[DD-PBE0 on HSE06 geometries] alpha-quartz SiO2, gold dopant on a silicon site, charge +1, spin 1, about C1 symmetry, nucleus: Si with 4 O at 1.60 to 1.67 Å, 3.2 Å from the atom with the most spin, mean of 2 alike: Voronoi spin population of the atom = -0.007 electrons